{"compound": "half-Heusler ScNiSb", "space_group": "F-43m", "method": "r²SCAN", "ρ [g cm⁻³]": 6.67, "E_compound − E_competing phases [meV per atom]": -239, "cohesion energy [eV atom⁻¹]": 4.73}
{"compound": "Ca₂Pd₃O₈", "space_group": "C2/m, monoclinic", "method": "r²SCAN", "ρ [g cm⁻³]": 5.29, "E_compound − E_competing phases [meV per atom]": 5, "cohesion energy [eV atom⁻¹]": 4.43}
{"compound": "Hg₂BeTe₃", "space_group": "Cc, monoclinic", "method": "r²SCAN+rVV10", "ρ [g cm⁻³]": 7.33, "E_compound − E_competing phases [meV per atom]": 17, "cohesion energy [eV atom⁻¹]": 2.37}
{"compound": "Sc2TcSi2", "space_group": "C2/m", "method": "r²SCAN", "ρ [g cm⁻³]": 4.63, "E_compound − E_competing phases [meV per atom]": 16, "cohesion energy [eV atom⁻¹]": 5.53, "density of states at the Fermi energy [per eV per atom]": 0.45}